First-principles data

| formula | space group | method | result |
|---|---|---|---|
| ScPtAs | F-43m | r2SCAN | interband imaginary permittivity ε″ at 3 eV 19; interband imaginary permittivity ε″ at 5 eV 9.1 |
| La3PtGa10 | Pmmm, no. 47 | r2SCAN | La 5d orbital occupancy per atom 2.1; barycentre of the filled part of the La 5d band referenced to the Fermi energy -2.23 eV; La 4f orbital occupancy per atom 0.1; barycentre of the filled part of the La 4f band referenced to the Fermi energy -1.57 eV; Pt 5d orbital occupancy per atom 8.9; barycentre of the filled part of the Pt 5d band referenced to the Fermi energy -4.24 eV |
| HoRuB4 | Pbam, no. 55 | r2SCAN | unscreened Drude plasma energy 2.82 eV; minimum unscreened ħω_p over polarizations 2.60 eV; lowest-energy plasmon 21.27 eV; percentage of solar radiation absorbed by an opaque slab 54 %; visible light transmission (VLT) through a 10 nm film 28 %; bandwidth of hyperbolic dispersion 0.00 eV |
| Tl2Mn2Br7 | P-1, no. 2 | r²SCAN+U+rVV10 | Br 4p-band center vs. VBM (occupied states) -2.36 eV |